According to DFT (PBEsol), monoclinic TiMoCN (space group Cm) (under biaxial strain of -1.2% in the (001) plane) has a longest C–neighbour distance in the first coordination sphere of 2.138 Å and an out-of-plane strain normal to (001) of 0.648 %.
According to DFT (r2SCAN), monoclinic Ti4CN3 (space group C2/m) (under biaxial strain of +2.25% in the (001) plane) has a longest C–neighbour distance in the first coordination sphere of 2.154 Å and an out-of-plane strain normal to (001) of -1.122 %.
According to DFT (PBEsol), orthorhombic Li4C2PN3 (space group Amm2) has a longest C–neighbour distance in the first coordination sphere of 1.244 Å.
According to DFT (PBE), orthorhombic Zr2TiVC4 (space group Pmmm) (+3% strain applied along the [100] axis) has a longest C–neighbour distance in the first coordination sphere of 2.314 Å and a mean transverse strain ε_trans of -0.610 %.
According to DFT (PBEsol), orthorhombic LiC (space group Immm) (under biaxial strain of +1% in the (010) plane) has a longest C–neighbour distance in the first coordination sphere of 1.259 Å and an out-of-plane strain normal to (010) of -0.138 %.
According to DFT (PBE), monoclinic Hf4CN3 (space group C2/m) (under biaxial strain of -3% in the (001) plane) has a longest C–neighbour distance in the first coordination sphere of 2.260 Å and an out-of-plane strain normal to (001) of 1.935 %.
At the DFT (PBEsol) level, orthorhombic Ta2VC3 (space group Immm) (under biaxial strain of +2.4% in the (100) plane) shows a longest C–neighbour distance in the first coordination sphere of 2.235 Å and an out-of-plane strain normal to (100) of -1.360 %.
At the DFT (PBEsol) level, orthorhombic CSi7 (space group Amm2) shows a longest C–neighbour distance in the first coordination sphere of 2.114 Å.
At the DFT (PBEsol) level, Si2CGe (space group Pm) (-1.5% biaxial strain in the (001) plane) shows a longest C–neighbour distance in the first coordination sphere of 1.978 Å and an out-of-plane strain normal to (001) of 0.830 %.
According to DFT (PBEsol), monoclinic Ag2ZnC4N4S4 (space group C2/c) (-0.75% strain applied along the [100] axis) has a longest C–neighbour distance in the first coordination sphere of 1.178 Å and a mean transverse strain ε_trans of 0.352 %.
According to DFT (PBEsol), monoclinic Zr6Al2CO (space group C2/m) (under biaxial strain of +1.2% in the (001) plane) has a longest C–neighbour distance in the first coordination sphere of 2.292 Å and an out-of-plane strain normal to (001) of -0.800 %.
According to DFT (PBE), orthorhombic SiCO4 (space group C2221) (at 15 GPa) has a longest C–neighbour distance in the first coordination sphere of 1.383 Å and a ΔV/V of -16.69 %.